Computed values

- As1 Br3 Cd3 [Pm]: r2SCAN+rVV10 magnetic moment per atom 0.00 μ_B/atom
- B4 Nb1 Ti1 [Immm]: r²SCAN magnetic moment per atom 0.00 μ_B/atom
- Li1 Na1 S1 [P2₁3]: vdW-DF3-opt2 magnetic moment per atom 0.00 μ_B/atom
- Li2Mg2O3 [P-3m1]: HSE magnetic moment per atom 0.00 μ_B/atom
- LuIn4P5S20 [C2]: r2SCAN+rVV10 magnetic moment per atom 0.00 μ_B/atom
- Hf1 Se3 Zn1 [Cmc2₁]: HSE06+D3 magnetic moment per atom 0.00 μ_B/atom
- YPdSn [P-6m2]: r²SCAN magnetic moment per atom 0.00 μ_B/atom
- CsRhPd2Sb2 [P-3m1]: GGA-PBEsol magnetic moment per atom 0.00 μ_B/atom
- ilmenite-type MnSnO3 [R-3]: r2SCAN+U magnetic moment per atom 0.00 μ_B/atom
- As1 Na2 S4 Sb1 [P2₁]: r2SCAN+rVV10 magnetic moment per atom 0.00 μ_B/atom
- Ba2 O1 Se1 [P4/nmm]: HSE06+D3 magnetic moment per atom 0.00 μ_B/atom
- Br1 I1 Mg1 [P3m1]: rev-vdW-DF2 magnetic moment per atom 0.00 μ_B/atom
- monoclinic aluminum niobate: r2SCAN+D4 magnetic moment per atom 0.00 μ_B/atom
- H2 Pd2 Rh1 Sc1 [I4̄m2]: GGA-PBEsol magnetic moment per atom 0.00 μ_B/atom
- ordered Sn₀.₅Ge₀.₅F₃ [R3̄]: r2SCAN+rVV10 magnetic moment per atom 0.00 μ_B/atom
- Ag1 Cl4 Eu1 [I4₁/a]: r2SCAN+rVV10 magnetic moment per atom 1.00 μ_B/atom
- Re1 Se6 Ta2 [Cm]: optB88-vdW magnetic moment per atom 0.00 μ_B/atom
- Mg2Pt2Sn [P-3m1]: r²SCAN magnetic moment per atom 0.00 μ_B/atom
- Ag2 Cl6 Na1 Y1 [R3̄]: r2SCAN+rVV10 magnetic moment per atom 0.00 μ_B/atom
- Hg6 Li1 Lu1 [P6̄m2]: r²SCAN magnetic moment per atom 0.00 μ_B/atom
- K2SeBr6 [P4/mnc]: r2SCAN+rVV10 magnetic moment per atom 0.00 μ_B/atom
- In4 O7 V2 [P3̄m1]: r2SCAN+rVV10 magnetic moment per atom 0.00 μ_B/atom
- La1 Pd2 Si6 Th1 [P4mm]: r²SCAN magnetic moment per atom 0.00 μ_B/atom
- dipotassium diselenide [P6̄2m]: r²SCAN magnetic moment per atom 0.00 μ_B/atom